Simulation summary

At the HSE06 level, Sn_P in GaP (charge 0, spin 1/2, about C1 symmetry, nucleus: P with 4 Ga at 2.36 to 2.38 Å, 3.82 Å from the atom with the most spin) (remark: the isotropic part lacks core polarization) shows a ³¹P A-tensor principal component of least magnitude of 27.4 MHz, an intermediate-magnitude principal value of the ³¹P hyperfine tensor of 28.8 MHz and a largest-magnitude principal value of the ³¹P hyperfine tensor of 89.0 MHz.